{"compound": "PbTi3O7", "space_group": "No. 11", "system": "point defect Pb_i", "method": "r2SCAN with HSE06 band edges", "remark": "further charges may be stable", "transition level above valence band (+4/+2) [eV]": 0.85, "transition level below conduction band (+4/+2) [eV]": 2.46}
{"compound": "Mg2ZnTe3", "space_group": "No. 9", "system": "point defect Te_Zn", "method": "r2SCAN+rVV10 with HSE06 band edges", "transition level above valence band (-1/-2) [eV]": 1.80, "transition level below conduction band (-1/-2) [eV]": 1.13}
{"compound": "(0001) HgP2 surface", "space_group": "No. 160", "system": "Hg-terminated, with P beneath, from the bulk band edges", "method": "r2SCAN+rVV10", "ionization energy [eV]": 5.00}
{"compound": "(111) rock-salt americium monoantimonide surface", "system": "terminated by half a plane of Am, with Sb beneath", "method": "r2SCAN+rVV10", "tensile surface stress averaged over directions [N/m]": -0.1}
{"compound": "Pd2TiIn", "space_group": "No. 225", "system": "palladium–titanium anti-site defect pair, charge: 0", "method": "r²SCAN", "energy to exchange two nearby atoms [eV]": 0.70}
{"compound": "MnNb2S6", "space_group": "C2/m", "method": "r2SCAN+rVV10", "nearest neighbours (Mn–S) [Å]": 2.27, "nearest neighbours (Nb–S) [Å]": 2.49}
{"compound": "Cd2ZnTe2Se", "space_group": "No. 36", "system": "point defect F_Te, in the growth that favours it most", "method": "r2SCAN+rVV10 with HSE06 band edges", "formation energy with Fermi level in mid gap [eV]": 1.25}
{"compound": "LaAl0.25Cu0.75O3", "space_group": "No. 167", "system": "randomly mixed alloy", "method": "r²SCAN", "formation energy [eV per atom]": -2.59}